Compound	Space group	System	Method	Remark	Result
amorphous indium gallium zinc oxide with an atomic ratio of In:Ga:Zn = 1:1:2	-	O atom (bonded to 2 Ga and 1 Zn at 1.85 to 2.04 Å), defect-free, quenched sample 6	DFT (r2SCAN)	such values missed their lab check; a learned potential made the glass	quadrupole coupling C_Q of ¹⁷O 5.85 MHz; field-gradient asymmetry η 0.30
the aqueous cleavage of the Si-Sb bond of SiH2(OH)-SbH2 (a cluster model of antimony-doped silicon) by F⁻	-	3 further explicit waters, etchant at 1 mol/L, associative path	ωB97M-V/C-PCM//B3LYP-D4	this method missed its lab check	Gibbs energy of the product complex relative to the separated reactants (25 °C) -43.1 kJ/mol
isolated neutral Cs–Re atom pair	-	lowest electronic state found, spin-unrestricted	scalar-relativistic r2SCAN	-	net number of unpaired spins (1.6 Å apart) 2; net number of unpaired spins (2.2 Å apart) 4; net number of unpaired spins (2.4 Å apart) 4; net number of unpaired spins (2.6 Å apart) 4; net number of unpaired spins (2.8 Å apart) 4; net number of unpaired spins (3 Å apart) 4
SiICH3 adsorbed on Si-terminated PtSi(011) (axes b < a < c)	-	-	RPBE//rev-vdW-DF2	the same calculation in rev-vdW-DF2 missed its lab check	formation energy (against CH4(g), SiH4(g), HI(g) and H2(g)) -0.52 eV
indium monophosphide	F-43m	in tension along [221], other stresses relaxed	DFT (r2SCAN)	-	lowest phonon frequency (over a small supercell's wavevectors without the translations, negative if imaginary, at 17.5% tensile strain) 1.68 THz
amorphous In-Ga-Zn oxide (In:Ga:Zn = 1:2:1)	-	Zn atom (bonded to 4 O at 1.95 to 1.98 Å), defect-free, quenched sample 1	HSE06 on r2SCAN geometries	such values missed their lab check; a learned potential made the glass	quadrupole coupling C_Q of ⁶⁷Zn -6.2 MHz
pristine NiSi(010) in the Pnma setting with b as the smallest lattice parameter	-	intact adsorbed SiHMe3, coverage 0.89 per nm²	r2SCAN on r2SCAN+rVV10 geometries	the thin slab distorts; the surface is metastable, as it has a lower form	work function with the adsorbate 4.05 eV
monoclinic hafnium(IV) oxide	-	defect pair of a Hf vacancy and an O vacancy, charge -1, spin 1/2, on the O site with 3 Hf at a mean 2.08 Å, about C1 symmetry, nucleus: O with 3 Hf at 2.04 to 2.11 Å, 2.55 Å from the atom with the most spin	DD-PBE0 on HSE06 geometries	this charge is never the stable one; the sign means little, as η is near 1	quadrupole coupling eQVzz/h of ¹⁷O -0.80 MHz
P42/nmc ZrO2 containing 3.12% uncompensated V_O per O site	-	clamped to the polar phase's (111) plane at -2% biaxial strain, in its own lowest orientation, Zr32O62 cell	r2SCAN+rVV10	-	effective coordination number of Zr 6.4; mean bond length of Zr 2.146 Å; effective coordination number of O 3.3; mean bond length of O 2.146 Å
nickel monoaluminide	Pm-3m	F hopping between interstitial positions	PBEsol + harmonic transition-state theory on rescaled r2SCAN geometries and vibrations	not checked against measurements; most of the impurity would be trapped at vacancies, so a measured diffusivity would be lower	log10 of the diffusivity in m²/s (100 °C) -10.2; log10 of the diffusivity in m²/s (400 °C) -8.8; log10 of the diffusivity in m²/s (800 °C) -8.2; activation energy of diffusion (Arrhenius slope at 400 °C) 0.22 eV; log10 of the diffusion prefactor D0 in m²/s (400 °C) -7.1
single F-for-O substitution in an amorphous oxide with cation composition In:Ga:Zn = 1:3:6	-	at an O site originally bonded to Zn at 1.92 Å, Zn at 1.97 Å, Ga at 2.03 Å, In at 2.23 Å	DFT (r2SCAN)	a learned potential made the glass; not checked against measurements; one site in one model; a lower form of another sort isn't counted	reaction energy of filling the O vacancy (negative if favourable) (from ½F2, charge 0 when empty and +1 when filled, Fermi level at the conduction band minimum) -4.45 eV
2H-tungsten(IV) selenide	-	defect pair of N incorporated on the Se sublattice and O incorporated on the Se sublattice, 2H polytype, at the measured lattice, charge -1, atom: W with 1 N at 2.02 Å, 1 O at 2.09 Å and 4 Se at 2.54 to 2.55 Å, 2.0 Å from the defect	HSE06 ΔSCF on r2SCAN geometries	such values missed their lab check, which had only other elements	core-level W 4f binding-energy shift (relative to the perfect crystal) -0.06 eV
Ge-substituted Pca2₁ ZrO2, 6.25% of cation sites	-	clamped to the polar phase's (001) plane at +1% biaxial strain, in its own lowest orientation, one quasi-random Zr30Ge2O64 cell	DFT-LDA	not checked against measurements	energy relative to the polar Pca21 film -3.8 meV per formula unit
(Y, Ga)-codoped ZrO2 in the antipolar Pbca structure (6.25% and 6.25% cation substitution, respectively, with compensating vacancies at 3.12% of O sites)	-	stress-free, one quasi-random Zr28Y2Ga2O62 cell	r2SCAN+rVV10	-	effective coordination number of O 3.4; mean bond length of O 2.137 Å
reaction Ru(acac)3(g) + 24 H2O(g) → Ru(s) + 15 CO2(g) + 69/2 H2(g)	-	acac: acetylacetonate	ωB97M-V with measured sublimation enthalpies	this method missed its lab check	reaction enthalpy at 298 K 10.87 eV
a-Si3N4 with 4.3 NH2/nm² and 4.3 NH/nm²	-	reaction N-H* + HfCp(NMe2)3 → N-Hf(C5H5)(NMe2)2* + HNMe2 (HfCp(NMe2)3 = (cyclopentadienyl)tris(dimethylamido)hafnium) at a full inhibitor layer of acetic acid (bound by AcOH + NH2* → C2H3O2* + NH3; 4.3 per nm²), less one molecule per cell,, 1.16 nm² cell, gas at 10 Pa	transition-state theory on optB88-vdW//r2SCAN+rVV10	not checked against measurements; its edge-sharing tetrahedra may be unusually reactive; one patch of a glass that a learned potential made; the slab has a lower form; with estimated vibrations	log10 of the net rate per site in s⁻¹, ignoring competing reactions (150 °C) -9.0; log10 of the net rate per site in s⁻¹, ignoring competing reactions (250 °C) -8.2; log10 of the net rate per site in s⁻¹, ignoring competing reactions (350 °C) -7.7
α-quartz silicon(IV) oxide	-	Al incorporated on the Si sublattice, in its lowest form at each charge	DD-r2SCAN	not checked against measurements	relaxation volume (charge -1, Fermi level at the valence band top) 9.9 Å³; relaxation volume (charge -1, Fermi level at the conduction band bottom) -10.8 Å³; slope of the formation energy with tensile biaxial strain in the (001) plane (charge -1, Fermi level at the valence band top) -47 meV/%; slope of the formation energy with tensile strain under uniaxial stress along [100] (charge -1, Fermi level at the valence band top, minimum over orientations) -29 meV/%; slope of the formation energy with tensile strain under uniaxial stress along [100] (charge -1, Fermi level at the valence band top, maximum over orientations) -3 meV/%
zinc-blende GaAs	F-43m	Cu on Ga's site	DFT (r2SCAN)	this charge state isn't settled	Bader charge of the Cu atom (defect charge 0) 0.25 e
gaseous WS3⁺	-	doublet, cation of: tungsten trisulfide	ωB97X-D3(BJ)	-	Hirshfeld charge on the W atom 0.67 e; Hirshfeld charge on each S atom 0.11 e; Hirshfeld spin population on the W atom -0.23; Hirshfeld spin population on each S atom 0.42
rutile tin(IV) oxide	P4_2/mnm	Mn incorporated on the Sn sublattice, in its lowest form at each charge	DFT (r2SCAN)	the supercell may bias an open shell's anisotropy; not checked against measurements	slope of the formation energy with tensile biaxial strain in the (001) plane (charge 0) 110 meV/%; slope of the formation energy with tensile strain under uniaxial stress along [100] (charge 0) 22 meV/%
AlCl3 adsorbed on monolayer MoSe2 (freestanding)	-	coverage 0.66 per nm², intact	r2SCAN+rVV10	-	shortest bond from adsorbate Al to surface Se 2.65 Å; largest change in Al-Cl bond length on adsorption 0.032 Å
amorphous In-Ga oxide (In:Ga = 1:1)	-	O atom (bonded to 2 In and 2 Ga at 1.82 to 2.45 Å), defect-free, quenched sample 1	LAK on r2SCAN geometries	such values missed their lab check; a learned potential made the glass	quadrupole coupling C_Q of ¹⁷O -2.61 MHz
an interstitial N2 molecule in amorphous In-Zn oxide (In:Zn = 2:1)	-	charge 0, as an N2 molecule, with N bonded to In at 2.61 Å, and N bonded to no metal	DFT (r2SCAN)	a learned potential made the glass	N-N bond length 1.096 Å; highest harmonic wavenumber of the defect's atoms, with the host held 2349 cm-1; mean Bader charge of that N -0.07 e
otherwise H-saturated Si(001)(2×1)	-	reaction C(CH3)3* → H* + CH2C(CH3)2(g) (β-hydride elimination; the group's β H atom goes to the Si atom that bore the alkyl) at the two atoms of one dimer (Si-C(CH3)3 and Si-H), 2.36 nm² cell	HSE06-D3(BJ)//r2SCAN+rVV10	not checked against measurements	reaction energy (to the separated products) 1.49 eV
a bilayer of H-WSTe (Te-W-S from the bottom) on WSe2 in AbA AbA stacking	-	sites lettered from the bottom, anions in capitals, strained to a common lattice	r2SCAN+rVV10	not checked against measurements	energy relative to AbA BcB stacking 62.03 meV per unit cell; interlayer spacing between the facing atomic planes 4.047 Å; electrostatic potential step (vacuum above minus below) -1405.0 mV
clean W(110) single-crystal surface	-	ordered monolayer of the carboxylic acid C3H6O2 (R-COOH → RCOO* + ½ H2, R = ethyl), 3.54 molecules per nm², 1 per cell	r2SCAN+rVV10 on rev-vdW-DF2 geometries	not checked against measurements; a carboxylate has bent over, and binds through its carbon too	reaction energy per molecule (from the uncoated surface and the gas, negative if favourable) -2.39 eV
bare hexagonal La2O3(0001)	-	reaction HfCl4 → HfCl3* + Cl* (dissociative adsorption), 1.20 nm² cell	ωB97M-V//r2SCAN+rVV10	not checked against measurements	adsorption energy before reaction (negative if bound) -2.98 eV; reaction energy (from the separated reactants to the product) -2.19 eV; reaction energy (from the separated reactants to the product, at the best site found) -3.04 eV
gas-phase reaction Al(CH3CH(CH2)CH3)2Cp → Al(CH3CH(CH2)CH3)Cp + CH3CH(CH2)CH3	-	-	optB88-vdW//PBE0-D3(BJ)	not checked against measurements	reaction enthalpy at 298 K 287.8 kJ/mol
gaseous SnO⁻	-	doublet, anion of: tin monoxide	ωB97X-D3(BJ)	-	Hirshfeld charge on the Sn atom -0.36 e; Hirshfeld charge on the O atom -0.64 e; Hirshfeld spin population on the Sn atom 0.84; Hirshfeld spin population on the O atom 0.16
clean Mo(110) single-crystal surface	-	ordered monolayer of the carboxylic acid C13H23F3O2 (R-COOH → RCOO* + ½ H2, R = 12,12,12-trifluorododecyl), 4.09 molecules per nm², 2 per cell	optB88-vdW on rev-vdW-DF2 geometries	not checked against measurements; noisy by about 0.05 eV	work function of the uncoated surface 4.85 eV
α-aluminum(III) oxide	-	As incorporated on the O sublattice, charge 0, spin 1/2, about C2 symmetry, nucleus: Al with 6 O at 1.86 to 1.97 Å, 4.72 Å from the atom with the most spin, mean of 2 alike	hybrid DFT (HSE06)	the isotropic part lacks core polarization	principal ²⁷Al hyperfine value (smallest in size) 11.5 MHz; principal ²⁷Al hyperfine value (middle in size) 11.6 MHz; principal ²⁷Al hyperfine value (largest in size) 15.7 MHz
Ge(111) with 100% of its topmost atoms present as Ge–H (one H each)	-	band of the bend of GeH bonded to three Ge (18 modes per cell), 1.2 nm² cell	rev-vdW-DF2	-	harmonic wavenumber (intensity-weighted mean) 533 cm-1